| compound | case | method | remark | formation energy difference ΔEf (OH adjacent to two trapped electrons − hydride, q = -1) [eV] |
|---|---|---|---|---|
| interstitial H in amorphous In-Ga-Mg oxide (In:Ga:Mg = 1:1:1) | mean over sites | HISS | a learned potential made the glass; not checked against measurements; some of its traps are shallow in r2SCAN, and may ionise in a larger cell | -0.34 |
| interstitial H in amorphous In-La oxide (In:La = 5:1) | mean over sites | DD-PBE0 | a learned potential made the glass; not checked against measurements; some of its traps are shallow in r2SCAN, and may ionise in a larger cell | -0.69 |